Within optB88-vdW//rev-vdW-DF2, POF₃* → PF₃* + O* on Rh(100) (remark: the same calculation in rev-vdW-DF2 missed its lab check) is found to have an activation barrier from the adsorbed reactant of 0.14 eV and an energy of the transition state relative to the gas-phase reactant of -0.70 eV.
Within optB88-vdW//rev-vdW-DF2, the CCHCO* fragmentation step giving CHC* + CO* on an Ir(100) slab (remark: the same calculation in rev-vdW-DF2 missed its lab check) is found to have an activation barrier from the adsorbed reactant of 0.26 eV.
the reaction HF* → F* + H* on Al/Ru-terminated RuAl(110) was studied in rev-vdW-DF2 (remark: this method missed its lab check), where its activation barrier from the adsorbed reactant equals 0.19 eV and its energy of the transition state relative to the gas-phase reactant equals -0.08 eV.
Within rev-vdW-DF2, MoF₆* → MoF₅* + F* on Mo(321) already carrying 16.2 × 10¹⁴ B adatoms/cm² (lateral cell area: 1.11 nm²) (remark: this method missed its lab check on clean surfaces' barriers; the surface itself rearranges; the search may have missed a lower arrangement of the layer; DFT didn't follow the whole path) is found to have an activation barrier from the adsorbed reactant of 0.98 eV and an energy of the transition state relative to the gas-phase reactant of -1.02 eV.
Within rev-vdW-DF2, the reaction chd* → cyclo[CH2CHCHCHCHCH]* + H* on Ru(0001) precovered with 1.3 hfac per nm² (1.59 nm² cell, chd: 1,3-cyclohexadiene, hfac: hexafluoroacetylacetonate) (remark: this method missed its lab check on clean surfaces' barriers) is found to have an activation barrier from the adsorbed reactant of 0.05 eV.
the elementary step Cu(acac)2* → Cu(acac)* + acac* on Al-terminated θ-CuAl₂(001) with 2.7 CH₃CH(CH₂)CH₃ nm⁻² preadsorbed (1.83 nm² cell, acac: acetylacetonate) was studied in rev-vdW-DF2 (remark: this method missed its lab check on clean surfaces' barriers; the surface itself rearranges; the layer rearranges into a higher form than its reference, and a lower one may exist; it may split as it lands; the search may have missed a lower arrangement of the layer), where its activation barrier from the adsorbed reactant equals 0.38 eV.
Within r²SCAN+rVV10//rev-vdW-DF2, the reaction Al(N(CH3)2)(acac)* → Al(N(CH3)2)* + acac* on Al-terminated Ni2Al3(10-11) (acac: acetylacetonate) (remark: the same calculation in rev-vdW-DF2 missed its lab check) is found to have an activation barrier from the adsorbed reactant of 1.57 eV.
Within optB88-vdW//rev-vdW-DF2, the reaction Co(tmeda)Cl2* → Co(CH3N(CH2)CH2CH2N(CH3)CH3)Cl2* + H* on Si-terminated CoSi2(111) (tmeda: tetramethylethylenediamine) (remark: the same calculation in rev-vdW-DF2 missed its lab check; the barrier may be far too high, as the path may not begin at the reactant's lowest pose) is found to have an activation barrier from the adsorbed reactant of 1.40 eV.
Within optB88-vdW//rev-vdW-DF2, SiH₃Br(ads) → SiH₂Br(ads) + H(ads) on C54-TiSi₂(131) (Si/Ti termination, a < b < c) (remark: the same calculation in rev-vdW-DF2 missed its lab check; it probably has a faster way to split) is found to have an activation barrier from the adsorbed reactant of 0.04 eV and an energy of the transition state relative to the gas-phase reactant of -1.58 eV.